compound  symmetry  system  functional  remark  result
Mo3Se4  R-3m  -  optB88-vdW  doubtful: it includes the strain energy of another functional's geometry  ΔE_f -0.06 eV/atom
LiBeAs(001) slab  P4/nmm  18.2 Å slab  MACE-MPA-0+D3(BJ) (machine-learned potential)  -  surface energy 0.68 J m⁻²
NbW3Se2S2Te4  Pm  -  PBE+D3(BJ)  -  E_mix (ref. NbW3Se4Te4 and NbW3S4Te4, both Pm) 0.759 meV/atom
GeAsSe  -  indium substitutional on germanium (site 2 of 2) in a sheet, 1 in every 8 substituted  DFT (PBEsol)  -  largest local spin magnetic moment μ_spin 0.060 Bohr magnetons
ordered Hf0.5Zr0.5O2(010) slab  Pmmn  5.4 Å slab  DFT (PBE)  -  surface energy 1.65 J m⁻²
Hf2Si3C5  P3m1  Zr substituting for Hf (site 1 of 2), 1 in 8  MACE-MPA-0 (machine-learned potential)  -  substitution energy 0.37 eV
PtCoOSe(11-20) slab  R3m  4.7 Å slab  DFT (PBE)  -  D(E) averaged from about 0.2 eV below to about 0.2 eV above E_F 0.973 states/eV per atom
ferroelectric orthorhombic zirconium(IV) oxide(100) slab  -  7.9 Å slab  r2SCAN0  -  IP 9.05 eV